Relaxed structures from a DFT study of these cases:
- interstitial O in YSi (Cmcm)
- interstitial O next to a vacancy of Y in YSi (Cmcm)
- interstitial O next to a vacancy of Si in YSi (Cmcm)

They can include metastable forms and reference structures, such as a clean host or a free molecule. Learned potentials proposed many of the starting structures, and made any amorphous part.

A periodic cell (OSi96Y95), relaxed in r2SCAN:
192
Lattice="17.1315 0 0 -8.5658 10.5646 -11.5273 -8.5658 10.5646 11.5273" pbc="T T T"
Si -6.439 11.372 -10.579
Si -2.139 11.368 -10.569
Si 2.162 11.378 -10.605
Si 6.421 11.376 -10.605
Si -6.428 9.781 -8.651
Si 2.148 9.779 -8.658
Si 6.421 9.763 -8.651
Y -8.575 12.056 -8.656
Y -4.286 12.056 -8.653
Y 0.012 12.052 -8.655
Si -2.14 9.776 -8.648
Y 4.286 12.061 -8.644
Y -4.284 9.101 -6.735
Y 0.005 9.081 -6.728
Y 4.285 9.086 -6.728
Y 8.563 9.089 -6.729
Si -6.429 11.37 -6.728
Si -2.137 11.364 -6.729
Si 2.146 11.365 -6.727
Si 6.422 11.364 -6.729
Y -10.709 14.37 -6.727
Y -6.427 14.362 -6.731
Y -2.14 14.358 -6.731
Y 2.146 14.367 -6.726
Si 12.874 4.644 -4.872
Si -0.025 4.519 -4.784
Si 4.288 4.489 -4.808
Si 8.559 4.491 -4.809
Y -2.133 6.718 -4.779
Y 2.152 6.775 -4.8
Y 6.426 6.772 -4.803
Y 10.698 6.77 -4.796
Si -6.425 9.772 -4.805
Si -2.14 9.757 -4.808
Si 2.145 9.771 -4.805
Si 6.424 9.777 -4.806
Y -8.568 12.05 -4.805
Y -4.282 12.045 -4.804
Y 0.003 12.042 -4.804
Y 4.284 12.051 -4.804
Si -8.568 15.043 -4.806
Si -4.284 15.039 -4.807
Si 0.002 15.038 -4.805
Si 4.283 15.054 -4.804
O 12.655 2.847 -2.882
Y 2.177 3.812 -2.882
Y 6.419 3.797 -2.882
Y 10.722 3.755 -2.882
Si -4.293 6.115 -2.882
Si 0.025 6.07 -2.882
Si 4.296 6.082 -2.882
Si 8.557 6.082 -2.882
Y -4.283 9.078 -2.882
Y 0.002 9.068 -2.882
Y 4.289 9.086 -2.882
Y 8.561 9.086 -2.882
Si -2.138 11.348 -2.882
Si -6.426 11.362 -2.882
Si 2.144 11.361 -2.882
Si 6.424 11.365 -2.882
Y -2.141 14.349 -2.882
Y -10.709 14.359 -2.882
Y -6.425 14.355 -2.882
Y 2.144 14.357 -2.882
Si -12.849 16.631 -2.882
Si -8.565 16.624 -2.882
Si -4.283 16.628 -2.882
Si -0.003 16.621 -2.882
Y 12.889 1.595 -1.146
Y -0.016 1.506 -0.986
Y 4.283 1.486 -0.961
Y 8.557 1.481 -0.972
Si -0.025 4.519 -0.98
Si 4.288 4.489 -0.955
Si 8.559 4.491 -0.954
Y -2.133 6.718 -0.985
Y 2.152 6.775 -0.964
Y 6.426 6.772 -0.96
Y 10.698 6.77 -0.968
Si -6.425 9.772 -0.958
Si -2.14 9.757 -0.956
Si 2.145 9.771 -0.959
Si 6.424 9.777 -0.958
Y -8.568 12.05 -0.959
Y -4.282 12.045 -0.96
Y 0.003 12.042 -0.959
Y 4.284 12.051 -0.96
Si -8.568 15.043 -0.957
Si -4.284 15.039 -0.956
Si 0.002 15.038 -0.959
Si 4.283 15.054 -0.959
Y -10.706 17.328 -0.965
Y -6.425 17.312 -0.958
Y -2.142 17.306 -0.955
Y 2.138 17.329 -0.969
Si 12.874 4.644 -0.892
Y 2.136 3.806 0.949
Y 10.726 3.813 0.945
Si -12.85 16.668 0.948
Y -4.281 19.663 0.947
Y -2.155 3.813 0.964
Y 6.426 3.805 0.965
Si -4.291 6.142 0.994
Si 0.012 6.081 0.956
Si 4.284 6.084 0.966
Si 8.569 6.083 0.967
Y -4.284 9.101 0.971
Y 0.005 9.081 0.964
Y 4.285 9.086 0.964
Y 8.563 9.089 0.966
Si -6.429 11.37 0.964
Si -2.137 11.364 0.965
Si 2.146 11.365 0.964
Si 6.422 11.364 0.965
Y -10.709 14.37 0.964
Y -6.427 14.362 0.967
Y -2.14 14.358 0.967
Y 2.146 14.367 0.962
Si -8.565 16.646 0.96
Si -4.284 16.642 0.962
Si -0.001 16.64 0.957
Y -8.568 19.646 0.965
Y 0.001 19.648 0.96
Y -12.853 19.655 0.959
Si -0.003 4.491 2.873
Si 4.281 4.491 2.879
Si 8.574 4.488 2.879
Si 12.849 4.505 2.88
Y -2.135 6.785 2.898
Y 2.145 6.773 2.888
Y 6.425 6.773 2.893
Y 10.698 6.785 2.905
Si -6.428 9.781 2.887
Si -2.14 9.776 2.884
Si 2.148 9.779 2.894
Si 6.421 9.763 2.887
Y -8.575 12.056 2.892
Y -4.286 12.056 2.889
Y 0.012 12.052 2.891
Y 4.286 12.061 2.881
Si -8.569 15.055 2.89
Si -4.285 15.055 2.885
Si 0.008 15.053 2.885
Si 4.283 15.069 2.884
Y -10.7 17.35 2.866
Y -6.421 17.338 2.875
Y -2.141 17.337 2.871
Y 2.132 17.35 2.858
Si -4.284 6.103 4.815
Si 0.001 6.081 4.803
Si 4.282 6.078 4.802
Si 8.565 6.075 4.807
Y -4.287 9.09 4.805
Y -0.002 9.082 4.799
Y 4.285 9.099 4.817
Y 8.567 9.083 4.804
Si -6.439 11.372 4.815
Si -2.139 11.368 4.805
Si 2.162 11.378 4.841
Si 6.421 11.376 4.842
Y -10.721 14.378 4.799
Y -6.43 14.37 4.815
Y -2.139 14.37 4.799
Y 2.16 14.377 4.818
Si -8.554 16.645 4.808
Si -4.282 16.649 4.798
Si 0.003 16.648 4.796
Si -12.857 16.706 4.769
Y 2.141 6.748 6.722
Y 6.424 6.741 6.719
Y -2.14 6.763 6.729
Y 10.704 6.764 6.732
Si 2.129 9.725 6.711
Si 6.433 9.721 6.714
Si -6.43 9.778 6.727
Si -2.145 9.769 6.724
Y -0.009 12.046 6.735
Y -8.582 12.071 6.75
Y -4.283 12.05 6.725
Y 4.323 12.159 6.91
Y -0.021 9.042 8.645
Y 8.582 9.043 8.645
Y -4.287 9.08 8.645
Y 4.277 9.054 8.645
Si 2.043 11.195 8.645
Si 6.492 11.168 8.645
Si -6.434 11.373 8.645
Si -2.149 11.357 8.645
Si 2.129 9.725 10.58
Si 6.433 9.721 10.577
Si -6.43 9.778 10.564
Si -2.145 9.769 10.567

A periodic cell (OSi95Y96), relaxed in r2SCAN:
192
Lattice="17.1315 0 0 -8.5658 10.5646 -11.5273 -8.5658 10.5646 11.5273" pbc="T T T"
Si -6.452 11.356 -10.579
Si -2.141 11.361 -10.575
Si 2.169 11.356 -10.579
Si 6.424 11.152 -10.422
Si -2.141 9.768 -8.653
Y -8.577 12.041 -8.657
Y -4.291 12.045 -8.657
Y 0.008 12.045 -8.657
Y 4.294 12.041 -8.657
Si -6.429 9.767 -8.643
Si 2.146 9.767 -8.643
Si 6.424 9.706 -8.548
Y -4.283 9.086 -6.728
Y 0 9.086 -6.728
Y 4.268 9.066 -6.692
Y 8.581 9.066 -6.692
Si -6.429 11.362 -6.727
Si -2.141 11.365 -6.736
Si 2.146 11.362 -6.727
Si 6.424 11.354 -6.707
Y -10.707 14.355 -6.722
Y -6.434 14.362 -6.733
Y -2.141 14.366 -6.731
Y 2.151 14.362 -6.733
Si -0.009 4.491 -4.791
Si 4.276 4.477 -4.795
Si 8.573 4.477 -4.795
Si 12.857 4.491 -4.791
Y -2.141 6.772 -4.804
Y 2.146 6.772 -4.806
Y 6.424 6.759 -4.805
Y 10.703 6.772 -4.806
Si -6.419 9.775 -4.799
Si -2.141 9.777 -4.811
Si 2.136 9.775 -4.799
Si 6.424 9.755 -4.786
Y -8.566 12.05 -4.799
Y 4.283 12.05 -4.799
Y -4.282 12.056 -4.811
Y -0.001 12.056 -4.811
Si -8.568 15.053 -4.806
Si -4.285 15.052 -4.809
Si 0.002 15.052 -4.809
Si 4.285 15.053 -4.806
Y 2.128 3.794 -2.878
Y 6.424 3.794 -2.881
Y 10.721 3.794 -2.878
Si -4.295 6.133 -2.898
Si 0.012 6.133 -2.898
Si 4.281 6.076 -2.881
Si 8.567 6.076 -2.881
Y -4.281 9.104 -2.887
Y -0.002 9.104 -2.887
Y 4.28 9.082 -2.876
Y 8.569 9.082 -2.876
Si -6.423 11.371 -2.882
Si -2.141 11.372 -2.886
Si 2.14 11.371 -2.882
Si 6.424 11.353 -2.882
Y -10.707 14.365 -2.884
Y -6.426 14.366 -2.886
Y -2.141 14.362 -2.887
Y 2.143 14.366 -2.886
Si -12.851 16.65 -2.884
Si -8.563 16.65 -2.884
Si -4.282 16.643 -2.885
Si -0.001 16.643 -2.885
Y -2.141 3.856 -2.788
O 14.99 2.396 -1.163
Y -0.136 1.503 -0.956
Y 4.269 1.478 -0.967
Y 8.579 1.478 -0.967
Y 12.985 1.503 -0.956
Si 4.28 4.481 -0.964
Si 8.568 4.481 -0.964
Si 0.076 4.624 -0.963
Si 12.772 4.624 -0.963
Y -2.141 6.795 -0.957
Y 2.154 6.792 -0.962
Y 6.424 6.762 -0.962
Y 10.695 6.792 -0.962
Si -6.422 9.782 -0.963
Si -2.141 9.779 -0.959
Si 2.139 9.782 -0.963
Si 6.424 9.779 -0.966
Y -8.565 12.054 -0.963
Y -4.282 12.053 -0.958
Y -0.001 12.053 -0.958
Y 4.283 12.054 -0.963
Si -4.286 15.043 -0.959
Si 0.003 15.043 -0.959
Si -8.566 15.052 -0.962
Si 4.283 15.052 -0.962
Y -10.707 17.332 -0.962
Y -6.418 17.328 -0.959
Y -2.141 17.297 -0.955
Y 2.135 17.328 -0.959
Si -2.141 20.235 -0.889
Y -2.141 3.734 0.795
Y 2.13 3.789 0.944
Y 10.719 3.789 0.944
Si 6.424 11.36 0.948
Y 6.424 3.791 0.952
Si -4.29 6.114 0.972
Si 0.007 6.114 0.972
Si 4.28 6.071 0.956
Si 8.569 6.071 0.956
Y -4.284 9.095 0.968
Y 0.001 9.095 0.968
Y 4.28 9.081 0.951
Y 8.569 9.081 0.951
Si -6.425 11.363 0.962
Si -2.141 11.364 0.969
Si 2.142 11.363 0.962
Y -10.707 14.363 0.96
Y -6.427 14.36 0.963
Y -2.141 14.356 0.966
Y 2.145 14.36 0.963
Si -12.849 16.643 0.961
Si -8.566 16.643 0.961
Si -4.284 16.626 0.973
Si 0.001 16.626 0.973
Y -12.857 19.646 0.951
Y -8.558 19.646 0.951
Y -4.278 19.613 0.981
Y -0.005 19.613 0.981
Si 6.424 9.759 2.837
Si -0.017 4.476 2.855
Si 4.277 4.48 2.875
Si 8.572 4.48 2.875
Si 12.866 4.476 2.855
Y -2.141 6.756 2.873
Y 2.143 6.765 2.883
Y 6.424 6.761 2.862
Y 10.705 6.765 2.883
Si -6.43 9.765 2.883
Si -2.141 9.766 2.891
Si 2.147 9.765 2.883
Y -8.567 12.049 2.879
Y -4.284 12.045 2.891
Y 0.001 12.045 2.891
Y 4.284 12.049 2.879
Si -4.287 15.035 2.891
Si 0.004 15.035 2.891
Si -8.568 15.053 2.884
Si 4.285 15.053 2.884
Y -10.707 17.33 2.882
Y -6.427 17.325 2.886
Y -2.141 17.295 2.922
Y 2.145 17.325 2.886
Si -4.28 6.072 4.793
Si -0.003 6.072 4.793
Si 4.283 6.076 4.797
Si 8.566 6.076 4.797
Y -4.286 9.078 4.808
Y 0.003 9.078 4.808
Y 4.306 9.079 4.795
Y 8.542 9.079 4.795
Si 6.424 11.347 4.775
Si -6.431 11.361 4.805
Si -2.141 11.356 4.815
Si 2.148 11.361 4.805
Y -2.141 14.348 4.819
Y -10.707 14.358 4.812
Y -6.435 14.358 4.814
Y 2.152 14.358 4.814
Si -12.847 16.648 4.805
Si -8.567 16.648 4.805
Si -4.287 16.629 4.811
Si 0.004 16.629 4.811
Y -2.141 6.768 6.722
Y 2.146 6.768 6.721
Y 6.424 6.777 6.724
Y 10.702 6.768 6.721
Si -6.443 9.766 6.729
Si -2.141 9.764 6.73
Si 2.16 9.766 6.729
Si 6.424 9.826 6.707
Y -8.582 12.049 6.667
Y -4.299 12.038 6.737
Y 0.016 12.038 6.737
Y 4.299 12.049 6.667
Y -4.295 9.08 8.648
Y 0.012 9.08 8.648
Si -2.141 11.36 8.647
Y 4.333 9.085 8.652
Y 8.516 9.085 8.652
Si -6.501 11.363 8.65
Si 2.218 11.363 8.65
Si -6.449 9.762 10.566
Si -2.141 9.766 10.564
Si 2.166 9.762 10.566

A periodic cell (OSi95Y96), relaxed in r2SCAN:
192
Lattice="17.1315 0 0 -8.5658 10.5646 -11.5273 -8.5658 10.5646 11.5273" pbc="T T T"
Si -6.459 11.362 -10.586
Si -2.142 11.361 -10.577
Si 2.159 11.36 -10.571
Si 6.418 11.335 -10.543
Si -6.435 9.766 -8.652
Si -2.146 9.769 -8.656
Y -4.294 12.045 -8.662
Y 0.005 12.045 -8.655
Si 6.425 9.748 -8.589
Si 2.145 9.767 -8.641
Y -8.572 12.044 -8.638
Y 4.286 12.046 -8.638
Y -4.283 9.084 -6.731
Y -0.002 9.089 -6.729
Y 4.279 9.08 -6.707
Y 8.572 9.073 -6.707
Si -6.426 11.358 -6.727
Si -2.145 11.365 -6.736
Si 2.141 11.364 -6.723
Si 6.425 11.354 -6.707
Y -10.705 14.361 -6.722
Y -6.424 14.359 -6.725
Y -2.142 14.358 -6.734
Y 2.141 14.362 -6.724
Si 4.283 4.484 -4.802
Si 8.58 4.475 -4.797
Si 12.877 4.479 -4.806
Si 0.015 4.551 -4.821
Y -2.141 6.794 -4.82
Y 2.151 6.784 -4.81
Y 6.431 6.761 -4.795
Y 10.717 6.762 -4.801
Si -6.42 9.766 -4.802
Si -2.143 9.778 -4.809
Si 2.138 9.777 -4.801
Si 6.427 9.776 -4.792
Y -8.562 12.049 -4.797
Y -4.283 12.048 -4.807
Y -0.004 12.052 -4.807
Y 4.282 12.053 -4.798
Si -4.283 15.042 -4.807
Si -0.002 15.046 -4.807
Si -8.564 15.052 -4.803
Si 4.28 15.054 -4.801
Y 2.164 3.825 -2.882
Y 6.427 3.792 -2.882
Y 10.739 3.784 -2.882
Y -2.086 3.866 -2.882
Si -4.28 6.097 -2.882
Si 0.013 6.118 -2.882
Si 4.29 6.084 -2.882
Si 8.576 6.072 -2.882
Y -4.277 9.084 -2.882
Y -0.005 9.096 -2.882
Y 4.281 9.084 -2.882
Y 8.571 9.078 -2.882
Si -6.421 11.359 -2.882
Si -2.144 11.368 -2.882
Si 2.138 11.368 -2.882
Si 6.426 11.358 -2.882
Y -10.708 14.366 -2.882
Y -6.424 14.359 -2.882
Y -2.142 14.358 -2.882
Y 2.138 14.365 -2.882
Si -8.563 16.645 -2.882
Si -4.281 16.634 -2.882
Si -0.008 16.641 -2.882
Si -12.855 16.653 -2.882
Y -0.151 1.497 -1.078
Y 4.273 1.482 -0.965
Y 8.585 1.474 -0.97
Si 4.283 4.484 -0.962
Si 8.58 4.475 -0.967
Si 12.877 4.479 -0.957
Y 2.151 6.784 -0.954
Y 6.431 6.761 -0.969
Y 10.717 6.762 -0.963
Si -6.42 9.766 -0.961
Si -2.143 9.778 -0.955
Si 2.138 9.777 -0.963
Si 6.427 9.776 -0.972
Y -8.562 12.049 -0.966
Y -4.283 12.048 -0.956
Y -0.004 12.052 -0.957
Y 4.282 12.053 -0.965
Si -4.283 15.042 -0.957
Si -0.002 15.046 -0.956
Si -8.564 15.052 -0.961
Si 4.28 15.054 -0.962
Y -10.709 17.333 -0.961
Y -6.417 17.328 -0.959
Y 2.128 17.335 -0.96
Y 12.894 1.457 -0.937
Si 0.015 4.551 -0.943
Y -2.141 6.794 -0.944
Y -2.146 17.313 -0.946
Y 2.133 3.792 0.946
Y 4.279 9.08 0.944
Y 8.572 9.073 0.944
Si 6.425 11.354 0.944
Y -12.862 19.649 0.95
Y -2.138 3.808 0.994
Y 6.429 3.793 0.951
Y 10.725 3.789 0.952
Si -4.278 6.08 0.966
Si 0.001 6.098 0.974
Si 4.284 6.072 0.956
Si 8.575 6.068 0.952
Y -4.283 9.084 0.967
Y -0.002 9.089 0.966
Si -6.426 11.358 0.964
Si -2.145 11.365 0.972
Si 2.141 11.364 0.959
Y -10.705 14.361 0.958
Y -6.424 14.359 0.962
Y -2.142 14.358 0.971
Y 2.141 14.362 0.96
Si -12.854 16.645 0.956
Si -8.563 16.646 0.956
Si -4.284 16.631 0.971
Si -0.001 16.637 0.971
Y -8.561 19.645 0.957
Y -4.271 19.626 0.99
Y -0.031 19.64 0.967
Si 6.425 9.748 2.825
Si 0.004 4.484 2.884
Si 4.28 4.476 2.871
Si 8.571 4.479 2.874
Si 12.849 4.489 2.889
Y -2.143 6.769 2.893
Y 2.143 6.762 2.878
Y 6.427 6.754 2.857
Y 10.707 6.764 2.88
Si -6.435 9.766 2.888
Si -2.146 9.769 2.893
Si 2.145 9.767 2.877
Y -8.572 12.044 2.875
Y -4.294 12.045 2.898
Y 0.005 12.045 2.892
Y 4.286 12.046 2.875
Si -8.562 15.048 2.88
Si -4.286 15.04 2.892
Si 0.006 15.043 2.89
Si 4.283 15.053 2.875
Y -10.709 17.333 2.871
Y -6.423 17.327 2.886
Y -2.139 17.319 2.907
Y 2.141 17.329 2.884
Si -4.288 6.08 4.808
Si 0.003 6.082 4.808
Si 4.282 6.066 4.793
Si 8.565 6.072 4.792
Y -4.296 9.084 4.814
Y 0.005 9.08 4.807
Y 4.294 9.062 4.773
Y 8.535 9.075 4.797
Si 6.418 11.335 4.779
Si -6.459 11.362 4.822
Si -2.142 11.361 4.814
Si 2.159 11.36 4.807
Y -10.704 14.372 4.77
Y -6.432 14.357 4.817
Y -2.136 14.358 4.813
Y 2.159 14.353 4.812
Si -12.844 16.644 4.797
Si -4.282 16.637 4.808
Si 0.009 16.633 4.812
Si -8.565 16.662 4.79
Y 6.42 6.749 6.71
Y -2.143 6.768 6.724
Y 2.149 6.763 6.723
Y 10.694 6.77 6.724
Si 6.385 9.744 6.673
Si -6.463 9.763 6.728
Si -2.144 9.765 6.73
Si 2.162 9.76 6.722
Y -4.293 12.047 6.728
Y 0.019 12.039 6.733
Y 4.329 12.022 6.701
Y -8.717 12.062 6.842
Y -4.305 9.087 8.645
Y 0.01 9.081 8.645
Y 4.317 9.06 8.645
Y 8.497 9.057 8.645
Si -6.458 11.352 8.645
Si -2.137 11.361 8.645
Si 2.216 11.355 8.645
O -9.889 12.465 8.645
Si 6.385 9.744 10.618
Si -6.463 9.763 10.563
Si -2.144 9.765 10.561
Si 2.162 9.76 10.569
